Calculated properties

| formula | case | theory | remark | q_Bader(Fe) at the migration saddle [e] | net spin moment at the transition state of migration [μB] | Fe nearest-neighbor distance at the top of the migration barrier [Å] | transition-state strain energy of the glass matrix for migration [eV] |
|---|---|---|---|---|---|---|---|
| interstitial metal atom, Fe, in a-SiN:H with hydrogen concentration of 20 at.% | charge: 0, configurational average over supercells | r2SCAN | the glass is a bond-switching model | 1.05 | 3.5 | 1.82 | 5.29 |